## [Ce(H$_2$P$_2$O$_7$)(H$_2$O)$_7$]+ in aqueous media, capped square antiprismatic, doublet, ligand bound by 2 phosphoryl O, protonated at phosphoryl O ×2; ligand, in any protonation state: pyrophosphate
ωB97M-V/SMD//B3LYP-D4 with no outer waters results
lowest Wiberg bond order from Ce to the ligand's phosphoryl O: 0.37
highest Wiberg bond order from Ce to the ligand's phosphoryl O: 0.42
lowest Wiberg bond order from Ce to water: 0.26
highest Wiberg bond order from Ce to water: 0.29